compound & space group & case & theory & remark & result \\
\hline
SrSnS$_{2}$F & P4/nmm, no. 129 & - & SCAN+rVV10 & - & density of states within about 0.4 eV of the Fermi level 0.172 states/eV per atom \\
TiPt$_{2}$SSe$_{5}$ & P3m1, no. 156 & - & r2SCAN & - & density of states within about 0.4 eV of the Fermi level 0.186 states/eV per atom \\
strontium nickelate & R-3m, no. 166 & - & HSE06 & - & density of states within about 0.4 eV of the Fermi level 0.282 states/eV per atom; largest spin moment on one atom 1.025 μB \\
CaCuO2 & P4/mmm & Ag substituting for Ca, 1 in 8 & r2SCAN & - & density of states within about 0.4 eV of the Fermi level 0.241 states/eV per atom \\
MoZn$_{3}$ & Pm-3m, no. 221 & C$_{i}^{0}$ center, 32-atom simulation cell & r2SCAN & - & density of states within about 0.4 eV of the Fermi level 0.264 states/eV per atom \\
TaNbW2S8 & P-6m2 & N substituting for S (site 2 of 4), 1 in 24 & rVV10 & - & density of states within about 0.4 eV of the Fermi level 0.414 states/eV per atom \\
TiCoAl$_{4}$ & Amm2, no. 38 & V$_{Co}^{0}$ center, 36-atom simulation cell & r2SCAN & - & density of states within about 0.4 eV of the Fermi level 0.528 states/eV per atom \\
ordered CuS$_{0.5}$Te$_{0.5}$ & P4mm, no. 99 & Br$_{S}$ center, 12.5% Br-doped & LDA & - & density of states within about 0.4 eV of the Fermi level 0.560 states/eV per atom \\
Zr$_{7}$In & Fm-3m, no. 225 & H$_{i}^{0}$ center, 32-atom simulation cell & r2SCAN & - & density of states within about 0.4 eV of the Fermi level 1.243 states/eV per atom \\
La$_{2}$Y$_{2}$Sn$_{2}$O & I4/mmm, no. 139 & - & SCAN+rVV10 & - & density of states within about 0.4 eV of the Fermi level 0.762 states/eV per atom \\
TaMoIr2Co4 & Amm2 & - & PBEsol & - & density of states within about 0.4 eV of the Fermi level 0.813 states/eV per atom; spin polarisation near the Fermi level -0.87 %; largest spin moment on one atom 0.245 μB \\
D022 TaPd3 & I4/mmm & Sc substituting for Ta, 11.1% Sc & HSE12s & - & density of states within about 0.4 eV of the Fermi level 0.287 states/eV per atom \\
Rh$_{5}$Ge$_{7}$ & I4mm, no. 107 & - & r2SCAN & - & density of states within about 0.4 eV of the Fermi level 0.396 states/eV per atom \\
Ti$_{3}$IrPdIn$_{3}$ & P-6, no. 174 & - & HSE12 & - & density of states within about 0.4 eV of the Fermi level 0.418 states/eV per atom \\
Nb$_{3}$S$_{4}$ & P6$_{3}$/m, no. 176 & La$_{Nb}$ center, 16.7% La-doped & r2SCAN & - & density of states within about 0.4 eV of the Fermi level 0.393 states/eV per atom \\
V4Mo5 & C2/m & neutral V vacancy (site 1 of 2), 36-atom cell & PBEsol & - & density of states within about 0.4 eV of the Fermi level 0.763 states/eV per atom \\
YBiSe & P4/nmm, no. 129 & S$_{Se}$ center, 25% S-doped & MS-PBEl & doubtful: the k-mesh, or the interpolation on it, may be too coarse & density of states within about 0.4 eV of the Fermi level 0.220 states/eV per atom \\
TiRuGe & Pnma, no. 62 & As$_{Ge}$ center, 1 out of 8 & optB88-vdW & - & density of states within about 0.4 eV of the Fermi level 0.608 states/eV per atom \\
NbWSi$_{2}$C$_{4}$ & P3m1, no. 156 & - & vdW-DF-C09 & - & density of states within about 0.4 eV of the Fermi level 0.370 states/eV per atom \\
TiCoGe & Pnma & - & LDA & - & density of states within about 0.4 eV of the Fermi level 0.765 states/eV per atom \\
Hf$_{8}$C$_{3}$N$_{2}$ & C2/m, no. 12 & B$_{C}$ center (site 2 of 2), 1 out of 6 & HSE06 & - & density of states within about 0.4 eV of the Fermi level 0.315 states/eV per atom \\
SrCuGaSi$_{2}$ & I-4m2, no. 119 & V$_{Ga}^{0}$ center, 25-atom simulation cell & r2SCAN-L & - & density of states within about 0.4 eV of the Fermi level 0.261 states/eV per atom \\
MgHf2C & P63/mmc & - & HSE06 & - & density of states within about 0.4 eV of the Fermi level 0.471 states/eV per atom \\
PtPdNi$_{2}$Si$_{2}$ & P4mm, no. 99 & - & rVV10 & - & density of states within about 0.4 eV of the Fermi level 0.203 states/eV per atom \\
BaMg$_{2}$Ag$_{2}$Ga$_{2}$ & R-3m, no. 166 & Zn$_{Ga}$ center, 1 out of 8 & PBEsol & - & density of states within about 0.4 eV of the Fermi level 0.526 states/eV per atom \\
YRuP & P-62m & neutral Ru vacancy, 27-atom cell & vdW-DF3-opt1 & - & density of states within about 0.4 eV of the Fermi level 0.356 states/eV per atom \\
IrCuAl$_{2}$ & Cmme, no. 67 & Cd$_{Al}$ center (12-fold site), 1 out of 24 & r2SCAN & - & density of states within about 0.4 eV of the Fermi level 0.057 states/eV per atom \\
GdV$_{6}$Sn$_{6}$ & P6/mmm, no. 191 & Pb$_{Sn}$ center (6-fold site), 1 out of 18 & r2SCAN & - & density of states within about 0.4 eV of the Fermi level 0.567 states/eV per atom; spin polarisation near the Fermi level -4.74 %; net spin moment of the cell 20.8 μB; largest spin moment on one atom 7.171 μB \\
Pt$_{4}$Cu$_{3}$ & R3, no. 146 & V$_{Pt}^{0}$ center (site 2 of 2), 28-atom simulation cell & PBEsol & - & density of states within about 0.4 eV of the Fermi level 0.811 states/eV per atom \\
Hf$_{4}$TaSe$_{10}$ & P-1, no. 2 & - & SCAN+rVV10 & - & density of states within about 0.4 eV of the Fermi level 0.263 states/eV per atom \\
CaFeO$_{2}$Cl & C2/m, no. 12 & Ag$_{Ca}$ center, 1 out of 6 & PBEsol & not the ground state; doubtful: the moment doesn't fit the electron count, so bands are partly filled on this k-mesh & density of states within about 0.4 eV of the Fermi level 0.463 states/eV per atom; spin polarisation near the Fermi level -40.24 %; net spin moment of the cell 21.85 μB; largest spin moment on one atom 2.918 μB \\
CaPtIn5 & P4/mmm & Zn substituting for Pt, 1 in 4 & SG4 & - & density of states within about 0.4 eV of the Fermi level 0.396 states/eV per atom \\